PBEsol, at 300 K with vibrations run on Li2BaHgSb2 [P3m1] finished: vibrationally corrected PBEsol equilibrium volume at room temperature = 26.48 Å3/atom